Simulation summary

Ar at the Σ13 symmetric tilt grain boundary of bcc Mo with boundary plane (431) and tilt axis [-111], solute coverage of one atom per 1.01 nm² by r2SCAN meta-GGA (remark: only its sign was checked against measurements) -> Rice-Wang ΔW_sep per solute, most favorable free-surface site on either side of the fracture (< 0 embrittling) -6.66 eV, work of separation with solute minus that without, per area (solute at the most stable site of either fracture surface) -1.05 J m⁻²
Y atom at the [1-210]-axis symmetric tilt grain boundary on the (10-11) plane of hcp Ru, solute coverage of one atom per 0.66 nm² by RPBE (remark: only its sign in r2SCAN was checked against measurements) -> solute-induced change in the work of separation per solute atom in the Rice-Wang model, solute staying where cleavage leaves it (negative = embrittling) -2.13 eV